Y₂InGa₂ (P4/mbm) / DFT-r2SCAN / CIELAB lightness: 76 / redness (a*): 1 / b*: -5 / colour coordinate C* (CIELAB): 5
Ti₃Mn₄Al (P4/mmm) / DFT-r2SCAN / Fermi-level density of states: 0.85 per eV per atom
Cs4InSbBr12 (P4/mmm) / r2SCAN + SOC / r2SCAN-calculated gap including spin-orbit effects: 0.34 eV
Rb2NaRhF6 (Fm-3m) / DFT-r2SCAN / n-type DOS effective mass: 4.8 m_0 / conduction-band effective DOS at room temperature: 2.7e+20 cm^-3 / energy separation to the next conduction band: 0.27 eV / valence-band hole effective mass: 13 m_0 / hole density-of-states effective mass: 32 m_0 / hole effective density of states (Nv) at room temperature: 4.6e+21 cm^-3
Ra2SeS (R-3m) / r2SCAN+rVV10 / Bader partial charge averaged over Ra sites: 1.48 e / Bader partial charge averaged over Se sites: -1.47 e / Bader partial charge averaged over S sites: -1.50 e
ordered PdIn₀.₅Al₀.₅ (P2₁) / DFT-r2SCAN / average Bader volume per Pd atom: 20.3 Å³ / average Bader volume per In atom: 16.0 Å³ / average Bader volume per Al atom: 8.3 Å³
ordered Hf₀.₅Zr₀.₅Cu (P4/mmm) / DFT-r2SCAN / R(450 nm): 43 % / R(550 nm): 48 % / R(633 nm): 52 % / R(650 nm): 53 %
MgZr₂Ru₅B₂ (P4/mbm) / DFT-r2SCAN / zirconium 4d density of states at the Fermi energy per eV per zirconium atom: 0.54 / ruthenium 4d density of states at the Fermi energy per eV per ruthenium atom: 1.06 / boron 2p density of states at the Fermi energy per eV per boron atom: 0.14
YCoRh₂Ga₄ (R-3m) / DFT-r2SCAN / ΔEf: -0.62 eV per atom
LaAuAl4 (Cmcm) / DFT-r2SCAN / Bader partial charge averaged over La sites: 1.22 e / Bader partial charge averaged over Au sites: -3.53 e / Bader partial charge averaged over Al sites: 0.58 e
CaMgF4 (P4/nbm) / DFT-r2SCAN / in-plane electron effective mass m*ab: 0.57 m_0 / electron effective mass me* along the c direction: 0.56 m_0
Hf2AuGa3 (Cm) / DFT-r2SCAN / Fermi-level density of states g(EF) in the presence of SOC: 0.40 per eV per atom